Calculated properties

Within DFT (LDA), GeSi3 (space group No. 160) (remark: doubtful: it includes the strain energy of another functional's geometry) is found to have a formation energy of 0.01 eV/atom.